DFT results

Compound, Space group, Case, Functional, Surface energy [J/m2]
orthorhombic MgZrRh, Pnma, "(001) surface plane, 12.2 Å film", r²SCAN, 1.93
tetragonal Nb2In5, P4/mbm, "(100) surface plane, 10.0 Å film", r²SCAN+D3(BJ), 1.64